{"compound": "MgZn2-type UNi₂", "system": "(213̄0) surface", "method": "r2SCAN", "work function Φ [eV]": 3.50}